PBEsol predicts that orthorhombic Co3NbTi2 in Imma, no. 74 has a Θ_D (elastic) of 443.6 K. r²SCAN gives orthorhombic Hf2Co4SiGe3 in Amm2, no. 38 an average volume per atom of 13.9 Å³ per atom.